Calculated properties

With DFT (PBEsol), we obtain for orthorhombic As1 S2 Y3 (space group Immm, no. 71) (wavelength: 633, thickness: 200) a minimum ħω_p over polarizations of 5.29 eV, a ratio of the two largest principal plasma energies (smaller/larger) of 0.95, a width of the transparency window above the lowest plasmon of 0.00 eV, a reflectivity R(λ = 633 nm) of 15 %, a plasmonic quality factor −ε$_1$/ε$_2$ at 633 nm of 0.00 and a CIELAB lightness of 46.
Calculations on monoclinic S6 Y1 Zr3 (space group C2/m, no. 12) with r2SCAN meta-GGA yield a minimum ħω_p over polarizations of 2.39 eV, a solar absorptance of a flat surface of 60 % and a daylight transmittance at a film thickness of 200 nm of 12 %.
Calculations on cubic Al16 Au7 Li6 (space group Fm-3m, no. 225) (wavelength: 633, thickness: 10) with DFT (PBEsol) yield a minimum ħω_p over polarizations of 3.13 eV, a ratio of the two largest principal plasma energies (smaller/larger) of 1, a reflectivity R(λ = 633 nm) of 59 %, a plasmonic quality factor −ε$_1$/ε$_2$ at 633 nm of 0.00, a CIELAB lightness of 83 and a colour coordinate a* of 0.00.
With r2SCAN+rVV10, we obtain for monoclinic K5 Sb4 (space group C2/m, no. 12) a minimum ħω_p over polarizations of 0.43 eV, a solar absorptance of a flat surface of 75 %, a plasmonic quality factor −ε$_1$/ε$_2$ at 555 nm of 0.00, a reflectivity R(λ = 555 nm) of 26 %, a daylight transmittance at a film thickness of 10 nm of 58 % and a difference in %R between polarizations (λ = 555 nm) of 30 points.
Calculations on cubic Li1 Sb1 Sn1 (space group F-43m, no. 216) (wavelength: 300, thickness: 10) with DFT (PBEsol) yield a minimum ħω_p over polarizations of 2.11 eV, a width of the transparency window above the lowest plasmon of 0.00 eV, a reflectivity R(λ = 300 nm) of 60 %, a plasmonic quality factor −ε$_1$/ε$_2$ at 300 nm of 1.65, a CIELAB lightness of 96 and a colour coordinate a* of 0.00.
With r2SCAN+rVV10, we obtain for La4H9 (space group P4/mmm) (wavelength: 633, thickness: 10) a minimum ħω_p over polarizations of 1.16 eV, a width of the transparency window above the lowest plasmon of 0.00 eV, a reflectivity R(λ = 633 nm) of 31 %, a plasmonic quality factor −ε$_1$/ε$_2$ at 633 nm of 0.00, a CIELAB lightness of 58 and a colour coordinate a* of 7.
Calculations on cubic Mg1 Pb1 Pd1 (space group F-43m, no. 216) with r2SCAN meta-GGA yield a minimum ħω_p over polarizations of 7.05 eV, a solar absorptance of a flat surface of 26 %, a plasmonic quality factor −ε$_1$/ε$_2$ at 633 nm of 2.98, a reflectivity R(λ = 633 nm) of 84 % and a daylight transmittance at a film thickness of 10 nm of 65 %.
Calculations on orthorhombic Al1 Cu1 Mg1 (space group Pnma, no. 62) (wavelength: 633, thickness: 10) with r2SCAN meta-GGA yield a minimum ħω_p over polarizations of 5.53 eV, a reflectivity R(λ = 633 nm) of 68 %, a plasmonic quality factor −ε$_1$/ε$_2$ at 633 nm of 0.52, a CIELAB lightness of 87, a colour coordinate a* of -2 and a CIELAB b* of 0.00.
Calculations on orthorhombic Sc1 Sn5 (space group Cmcm, no. 63) (wavelength: 633, thickness: 10) with DFT (PBEsol) yield a minimum ħω_p over polarizations of 4.25 eV, a ratio of the two largest principal plasma energies (smaller/larger) of 0.95, a reflectivity R(λ = 633 nm) of 78 %, a plasmonic quality factor −ε$_1$/ε$_2$ at 633 nm of 1.06, a CIELAB lightness of 90 and a colour coordinate a* of 1.
Calculations on orthorhombic Ca2 Pd1 Sr1 (space group Cmcm, no. 63) (wavelength: 532, thickness: 10) with DFT (PBEsol) yield a minimum ħω_p over polarizations of 2.14 eV, a ratio of the two largest principal plasma energies (smaller/larger) of 0.92, a reflectivity R(λ = 532 nm) of 61 %, a plasmonic quality factor −ε$_1$/ε$_2$ at 532 nm of 1.02, a CIELAB lightness of 83 and a colour coordinate a* of -4.
Calculations on monoclinic Nb1 S3 (space group P2$_1$/m, no. 11) (wavelength: 633, thickness: 10) with r2SCAN meta-GGA yield a minimum ħω_p over polarizations of 1.37 eV, a reflectivity R(λ = 633 nm) of 24 %, a plasmonic quality factor −ε$_1$/ε$_2$ at 633 nm of 0.00, a CIELAB lightness of 54, a colour coordinate a* of 5 and a CIELAB b* of -8.
With r2SCAN meta-GGA, we obtain for monoclinic Bi1 Ca1 I1 (space group P2$_1$/m, no. 11) (wavelength: 633, thickness: 10) a minimum ħω_p over polarizations of 0.32 eV, a ratio of the two largest principal plasma energies (smaller/larger) of 0.52, a reflectivity R(λ = 633 nm) of 61 %, a plasmonic quality factor −ε$_1$/ε$_2$ at 633 nm of 0.47, a CIELAB lightness of 74 and a colour coordinate a* of 9.